DFT results

crystal & space group & measured & theory & modulus of rigidity (G) [GPa] & modulus of elasticity in tension [GPa] \\
\hline
Ag$_3$GaAl$_4$ & R$\bar{3}$m & - & r²SCAN & 26 & 71 \\
Ni$_3$MnSc$_4$O$_{12}$ & P$\bar{1}$ & - & r²SCAN+U & 84 & 222 \\
W3TeSe4S & Cm & - & r²SCAN+rVV10 & 33 & 81 \\
ScTiB$_4$ & P6/mmm & - & r²SCAN & 238 & 528 \\
BiScSe$_3$ & R3m & - & r²SCAN & 16 & 40 \\
Ta$_3$Nb$_2$C$_4$N & C2/m & - & r²SCAN & 206 & 509 \\
Sn$_2$Sb & P$\bar{3}$m1 & - & r²SCAN+rVV10 & 25 & 65 \\
Ta$_5$Ir$_3$O & P6$_3$/mcm & - & r²SCAN & 102 & 275 \\
Li$_4$Lu$_2$HfPt$_9$Be$_{38}$ & Imm2 & - & r²SCAN & 134 & 309 \\
MgFeScO4 & R3m & - & r²SCAN+U & 69 & 182 \\
Cs$_3$Sb$_2$Br$_9$ & P$\bar{3}$m1 & - & r²SCAN+rVV10 & 9 & 22 \\
ordered Ge$_{0.75}$Si$_{0.25}$O$_2$ & Cmmm & - & GGA-PBEsol & 148 & 370 \\
Pb$_2$HfTiO$_6$ & P4mm & - & r²SCAN & 52 & 137 \\
CaBi$_2$O$_4$ & C2/m & - & r²SCAN & 16 & 40 \\
Bi2VTe4 & R-3m & - & r²SCAN+rVV10 & 20 & 51 \\
TaVO$_4$ & I4$_1$md & - & r²SCAN+U & 105 & 274 \\
BN & P6$_3$/mmc & Young's modulus 33.9 GPa (hexagonal, ceramic, 296 K, hot-pressed, anisotropic, perpendicular direction); BN (cubic (c-BN), F-43m): shear modulus 405 GPa & r²SCAN & 92 & 224 \\
Ca2(O2)F2 & C2/m & - & r²SCAN+rVV10 & 46 & 118 \\
Ca2WO5 & Pna21 & - & r²SCAN+U & 48 & 126 \\
AlIr$_5$V$_6$O$_{24}$ & C2/m & - & r²SCAN+U & 56 & 143 \\
Ag$_2$CoFeO$_4$ & R$\bar{3}$m & - & r²SCAN+U & 49 & 135 \\
Y$_3$CCl & C2/m & - & r²SCAN & 46 & 114 \\
Al$_5$Nb$_3$O$_{12}$ & P$\bar{3}$c1 & - & r²SCAN & 134 & 328 \\
LaBiTeO$_6$ & P2$_1$2$_1$2$_1$ & - & r²SCAN & 39 & 105 \\